vacancy-compensated Al-doped HfO₂ in the antipolar Pbca structure, 6.25% Al on cation sites, 1.56% V_O on O sites, σ = 0, single SQS configuration, Hf₃₀Al₂O₆₃ / r²SCAN+rVV10 / average Bader charge per Al atom: 2.60 e / average Bader charge per Hf atom: 2.73 e / average Bader charge per O atom: -1.38 e
Mg-Ti co-doped wurtzite AlN with 8.33% Mg and 8.33% Ti on the cation sites, σ = 0, single SQS configuration, Al₄₀Mg₄Ti₄N₄₈ / r²SCAN+rVV10 / average Bader charge per Al atom: 2.50 e / average Bader charge per Mg atom: 1.69 e / average Bader charge per Ti atom: 2.05 e / average Bader charge per N atom: -2.39 e
layered hexagonal (held flat) Al0.67Sc0.33N with Ga on 8.33% of the cation sites, clamped to the wurtzite phase's (0001) plane at +2% biaxial strain, one quasi-random Al28Sc16Ga4N48 cell / r²SCAN+rVV10 / average Bader charge per Al atom: 2.51 e / average Bader charge per Sc atom: 1.87 e / average Bader charge per Ga atom: 1.68 e / average Bader charge per N atom: -2.23 e
AlN (wurtzite), Gd content 33.3% of cation sites, (0001) growth plane, -1% biaxial strain, disorder represented by a single quasi-random Al₃₂Gd₁₆N₄₈ supercell / r²SCAN+rVV10 / average Bader charge per Al atom: 2.48 e / average Bader charge per Gd atom: 1.85 e / average Bader charge per N atom: -2.27 e
Er-doped zinc-blende AlN (33.3% of cations replaced), σ = 0, single SQS configuration, Al₃₂Er₁₆N₄₈ / r²SCAN+rVV10 / average Bader charge per Al atom: 2.48 e / average Bader charge per Er atom: 1.87 e / average Bader charge per N atom: -2.27 e
Li-Si co-doped wurtzite AlN with 8.33% Li and 16.7% Si on the cation sites, σ = 0, single SQS configuration, Al₃₆Si₈Li₄N₄₈ / r²SCAN+rVV10 / average Bader charge per Al atom: 2.50 e / average Bader charge per Si atom: 3.15 e / average Bader charge per Li atom: 0.87 e / average Bader charge per N atom: -2.47 e
rock-salt phase of Al₀.₇₅Sc₀.₂₅N containing 6.25 at.% Ca (cation basis) with a compensating N-site vacancy fraction of 2.08%, σ = 0, single SQS configuration, Al₃₃Sc₁₂Ca₃N₄₇ / r²SCAN+rVV10 / average Bader charge per Al atom: 2.52 e / average Bader charge per Sc atom: 1.89 e / average Bader charge per Ca atom: 1.37 e / average Bader charge per N atom: -2.33 e
Pca21-phase HfO₂ doped with 12.5% Al and 6.25% Ti (cation-site basis) and containing 3.12% compensating O vacancies (O-site basis), σ = 0, single SQS configuration, Hf₂₆Al₄Ti₂O₆₂ / r²SCAN+rVV10 (remark: the polar phase is strongly distorted) / average Bader charge per Al atom: 2.59 e / average Bader charge per Hf atom: 2.72 e / average Bader charge per Ti atom: 2.34 e / average Bader charge per O atom: -1.38 e